formula; symmetry; case; functional; avg. transverse strain ε_T [%]
trigonal LiBS2; P3m1, #156; uniaxial strain ε = +1% along [0001]; DFT (LDA); -0.117
trigonal ordered GaTe0.25Se0.75; P3m1, #156; uniaxial strain ε = +2.4% along [11-20]; PBE+D3(BJ); -0.552
tetragonal Fe2Co3Ni2; I4mm, #107; uniaxial strain ε = +1.2% along [110]; DFT-PBE; -0.492
tetragonal ordered Hf0.25Zr0.75O2; I-42m, #121; uniaxial strain ε = +2% along [110]; DFT-PBEsol; -0.637
Si6Ge5Sn; P3m1; +2% uniaxial strain along [0001]; DFT-PBEsol; -0.398
tetragonal Ti3NbCo8; P-4m2, #115; uniaxial strain ε = -2% along [110]; DFT-PBEsol; 0.654
Ti2WMoTe8; P-6m2; +1.6% uniaxial strain along [1-100]; rev-vdW-DF2; -0.425
tetragonal In3PSb2; I4/mmm, #139; uniaxial strain ε = +0.8% along [001]; DFT-PBE; -0.212
tetragonal Li2CdSiS4; I-4, #82; uniaxial strain ε = -1% along [001]; DFT-PBE; 0.416
h-BN; -; uniaxial strain ε = +2% along [1-100]; rev-vdW-DF2; -0.162
tetragonal ordered Zr0.5Ti0.5N; P4/mmm, #123; uniaxial strain ε = +1.5% along [001]; DFT-PBE; -0.271
trigonal Ti4Al2CN; P-3m1, #164; uniaxial strain ε = -1% along [1-100]; DFT-PBEsol; 0.199
trigonal HfZr2N3; P-3m1, #164; uniaxial strain ε = +0.5% along [11-20]; DFT (r2SCAN); -0.102
rhombohedral Nd2Li3Ag; R-3m, #166; uniaxial strain ε = +2% along [0001]; DFT-PBEsol; -0.442
hexagonal Hf5CuSn3; P63/mcm, #193; uniaxial strain ε = +2.4% along [0001]; DFT-PBEsol; -0.451
hexagonal Co3Ge2; P-6m2, #187; uniaxial strain ε = +1.5% along [0001]; DFT-PBEsol; -0.325
rhombohedral ZnCdSn2O6; R3, #146; uniaxial strain ε = +3.6% along [0001]; DFT-PBE; -0.598
CuGaS2; P4/mmm; +3% uniaxial strain along [001]; DFT-PBEsol; -0.690
tetragonal Sr3Fe2O5Br2; I4/mmm, #139; uniaxial strain ε = +0.75% along [001]; PBE+D3(BJ); -0.095
WMoS4; P-6m2; +3.6% uniaxial strain along [0001]; PBE+D3(BJ); -0.093
NbMoCo6; P-6m2; -1.2% uniaxial strain along [11-20]; DFT-PBE; 0.328
rhombohedral ordered Sn0.75Ge0.25Te; R3m, #160; uniaxial strain ε = -2.4% along [11-20]; DFT-PBEsol; 0.811
rhombohedral Ti2Ru4PtAl3; R3m, #160; uniaxial strain ε = -1.5% along [0001]; DFT (r2SCAN); 0.424
Ti5NbN6; P-3m1; +1.5% uniaxial strain along [1-100]; DFT (r2SCAN); -0.380
tetragonal Sr3HfTiO7; I4mm, #107; uniaxial strain ε = +1.5% along [001]; DFT-PBEsol; -0.314
layered perovskite Sr2MoO4; I4/mmm; +2.4% uniaxial strain along [110]; DFT-PBEsol; -0.774
trigonal SnW2MoS8; P3m1, #156; uniaxial strain ε = -2% along [11-20]; r2SCAN+D3(BJ); 0.412
rhombohedral Ga6AlP7; R3m, #160; uniaxial strain ε = +2% along [11-20]; DFT-PBE; -0.440
hexagonal NbMoPt6; P-6m2, #187; uniaxial strain ε = -2% along [0001]; DFT (r2SCAN); 0.610
ScHf3; P63/mmc; +0.8% uniaxial strain along [0001]; DFT-PBE; -0.194
3R-MoS2; -; uniaxial strain ε = +1.6% along [11-20]; PBE+D3(BJ); -0.363
trigonal Hf2ZrMoN4; P3m1, #156; uniaxial strain ε = +2.4% along [11-20]; DFT-PBEsol; -0.519